compound  space group  method  result
Ni5Mn(001)  Cmmm, #65  r2SCAN meta-GGA  γ_surf 2.5 J/m^2
Ag2S (silver sulfide)  Cmcm, #63  Boltzmann equation in r²SCAN  mean relative phonon linewidth at 300 K (r2SCAN) 48.3 %
Pb4Ag  Ccce, #68  r2SCAN meta-GGA  calculated E_g 0.0 eV
MnMgO4  Cmcm, #63  r2SCAN meta-GGA  modulus of rigidity 46 GPa; E-modulus 113 GPa